With HSE06, we obtain for Bi4SiGeO10 [Cm] (remark: doubtful: it includes the strain energy of another functional's geometry) a formation energy referenced to the Cmc21 phases of Bi2SiO5 and Bi2GeO5 of 2.413 meV/atom.